Computed values

With r²SCAN+rVV10, we obtain for anti-Th3P4-type Pr4Bi3(110) (outermost layer a half layer of Bi, subsurface Pr) a mean surface energy of 1.00 J/m² and a mean tensile surface stress averaged over directions of 0.4 N/m.
Calculations on Sn4TeSe3(001) (space group Pm) (outermost layer a half layer of Sn, subsurface Se and, on the other side, outermost layer a half layer of Sn, subsurface 2 Se) with r²SCAN+rVV10 yield a mean surface energy of 0.44 J/m² and a mean tensile surface stress averaged over directions of 0.4 N/m.
Calculations on Ti5NbBi2(100) (space group P-4m2) (outermost layer a half layer of Ti, subsurface TiNbBi and, on the other side, outermost layer a half layer of Ti, subsurface Ti2Bi) with r²SCAN yield a mean surface energy of 1.50 J/m² and a mean tensile surface stress averaged over directions of 1.6 N/m.
With r²SCAN, we obtain for CaBiO3(001) (space group P21/c) (outermost layer O, subsurface O and 2 Bi and, on the other side, outermost layer CaO, subsurface CaO) a mean surface energy of 0.83 J/m², an empty surface states below conduction bottom of 0.60 eV and a mean tensile surface stress averaged over directions of 0.3 N/m.